Computed values

1. Ni1 O10 Pd1 Ra2 Sr4 (space group C2/m): r²SCAN (remark: doubtful: it includes the strain energy of another functional's geometry) energy of formation -2.28 eV/atom
2. Ag1 Cu3 Ga8 V2 Zr2 (space group Fmm2): r²SCAN energy of formation -0.18 eV/atom
3. Ca2MgPAs (space group Cmc21): r2SCAN+rVV10 energy of formation -1.26 eV/atom
4. Co2 Ir3 Ni1 Y6 Zn3 (space group Imm2): PET-OMat-S (machine-learned potential) energy of formation -0.59 eV/atom
5. ZrSnS2Te2 (space group Pm), sheet, 1 layer: r2SCAN+D3(BJ) energy of formation -0.78 eV/atom
6. Al1 In2 N8 Sc2 Y3 (space group P2/m): MACE-MPA-0 (machine-learned potential) energy of formation -1.13 eV/atom
7. Zr5Ni2 (space group C2/c): HSE (remark: doubtful: it includes the strain energy of another functional's geometry) energy of formation -0.20 eV/atom
8. As2 Nb5 Si1 (space group I4/mcm): HSE (remark: doubtful: it includes the strain energy of another functional's geometry) energy of formation -0.77 eV/atom